PBEsol gives monoclinic PdNi3Ti2Si2Ge2 (space group C2, no. 5) a N(E) within ~0.4 eV of EF of 0.687 states/eV per atom and an alloy formation enthalpy from the I4mm parent compounds TiNi2SiGe and TiPd2SiGe of 12.60 meV per atom.

HSE12s gives Si substituting for Al in Ti4Al3 (space group Cmmm) (1 in 12) a N(E) within ~0.4 eV of EF of 0.449 states/eV per atom.

PBEsol gives a neutral vacant rhodium site (VRh) in tetragonal Ni9RhFe2 (space group P4/mmm, no. 123) (supercell size: 48 atoms) a N(E) within ~0.4 eV of EF of 1.057 states/eV per atom, a spin polarisation in the vicinity of the Fermi level of -50.59 %, a total spin magnetic moment of the cell of 48.47 Bohr magnetons and a max. atomic spin moment ms of 2.907 Bohr magnetons.

HSE06 predicts that Fe substituting for Ni in CoNi2Sn4 (space group R-3m) (1 in 8) has a N(E) within ~0.4 eV of EF of 0.316 states/eV per atom, a spin polarisation in the vicinity of the Fermi level of -7.28 % and a max. atomic spin moment ms of 2.853 Bohr magnetons.

mBEEF predicts that spinel VMg2O4 has a N(E) within ~0.4 eV of EF of 0.295 states/eV per atom, a spin polarisation in the vicinity of the Fermi level of 100 % and a max. atomic spin moment ms of 1.036 Bohr magnetons.

HSEsol gives a neutral vacant phosphorus site (VP) in hexagonal Ti5P3 (space group P63/mcm, no. 193) (supercell size: 32 atoms) a N(E) within ~0.4 eV of EF of 0.574 states/eV per atom.

HSE06 predicts that neutral interstitial lithium (Li_i) in orthorhombic ordered InP0.875As0.125 (space group Pmmm, no. 47) (supercell size: 32 atoms) has a N(E) within ~0.4 eV of EF of 0.328 states/eV per atom.

r²SCAN gives orthorhombic FeTi2Ta (space group Ama2, no. 40) a N(E) within ~0.4 eV of EF of 1.012 states/eV per atom.

r²SCAN gives a neutral native zinc interstitial (Zn_i) in trigonal Zn6Pd3La2 (space group P31m, no. 157) (supercell size: 33 atoms) a N(E) within ~0.4 eV of EF of 0.447 states/eV per atom.

HISS predicts that a neutral vacant silicon site (VSi) (site 4 of 4) in triclinic CrSi4P4 (space group P1, no. 1) (supercell size: 36 atoms) has a N(E) within ~0.4 eV of EF of 0.081 states/eV per atom, a spin polarisation in the vicinity of the Fermi level of -90.54 %, a total spin magnetic moment of the cell of 12 Bohr magnetons and a max. atomic spin moment ms of 3.325 Bohr magnetons.

HSE06 gives Fe substituting for Cu in GdAuCu4 (space group F-43m) (1 in 16) a N(E) within ~0.4 eV of EF of 0.352 states/eV per atom, a spin polarisation in the vicinity of the Fermi level of -11.79 %, a total spin magnetic moment of the cell of 32.22 Bohr magnetons and a max. atomic spin moment ms of 7.119 Bohr magnetons.

HSE06 gives indium incorporated on the aluminum sublattice (InAl) in tetragonal AlNb2Zr (space group P4/mmm, no. 123) (1 in every 8 substituted) a N(E) within ~0.4 eV of EF of 0.721 states/eV per atom.

r²SCAN predicts that neutral bismuth on the yttrium site (BiY) (site 1 of 2) in tetragonal BiSn5Y8 (space group I-4, no. 82) (supercell size: 28 atoms) has a N(E) within ~0.4 eV of EF of 0.449 states/eV per atom.

LDA gives rhombohedral In2IrBa (space group R3m, no. 160) a N(E) within ~0.4 eV of EF of 0.561 states/eV per atom.

MS-PBEl predicts that Ge substituting for Si in SrAl3Si (space group I4mm) (1 in 5) has a N(E) within ~0.4 eV of EF of 0.372 states/eV per atom.

vdW-DF3-opt2 predicts that a neutral vacant titanium site (VTi) (next to 4 C and 2 O) in orthorhombic Ti4C3O (space group Cmmm, no. 65) (supercell size: 32 atoms) has a N(E) within ~0.4 eV of EF of 0.275 states/eV per atom.

r²SCAN+SOC gives trigonal Ga6Ti10N (space group P-31m, no. 162) a N(E) within ~0.4 eV of EF of 0.840 states/eV per atom.

r²SCAN predicts that a neutral native oxygen interstitial (O_i) in tetragonal Zr2Ba3O6 (space group I4/mmm, no. 139) (supercell size: 33 atoms) (remark: doubtful: the average over energy may be far from the value at the Fermi level itself, and can even change the other way) has a N(E) within ~0.4 eV of EF of 0.148 states/eV per atom.

r²SCAN+rVV10 predicts that rhombohedral Al2Fe3V3 (space group R3m, no. 160) has a N(E) within ~0.4 eV of EF of 0.287 states/eV per atom, a spin polarisation in the vicinity of the Fermi level of -32.07 % and a max. atomic spin moment ms of 1.851 Bohr magnetons.

r²SCAN gives copper incorporated on the palladium sublattice (CuPd) in rhombohedral Ga4NiPd2Ca (space group R-3m, no. 166) (1 in every 8 substituted) a N(E) within ~0.4 eV of EF of 0.366 states/eV per atom.

LDA gives tellurium incorporated on the selenium sublattice (TeSe) (site 6 of 7) in trigonal Pt2Ti2SSe7 (space group P3m1, no. 156) (1 in every 21 substituted) a N(E) within ~0.4 eV of EF of 0.368 states/eV per atom.

r²SCAN+rVV10 gives manganese incorporated on the vanadium sublattice (Mn_V) (site 1 of 3) in orthorhombic Rh4RuV3 (space group Amm2, no. 38) (1 in every 12 substituted) (remark: doubtful: the cells may be in different spin or electronic states, so their differences needn't come from the stated change) a N(E) within ~0.4 eV of EF of 0.812 states/eV per atom and a total spin magnetic moment of the cell of 9.591 Bohr magnetons.

PBEsol gives gold incorporated on the platinum sublattice (AuPt) in tetragonal Al2PtRu (space group P4/mmm, no. 123) (1 in every 8 substituted) a N(E) within ~0.4 eV of EF of 0.236 states/eV per atom.

SG4 predicts that In substituting for Sc in rock-salt ScS (space group Fm-3m) (1 in 27) has a N(E) within ~0.4 eV of EF of 0.498 states/eV per atom.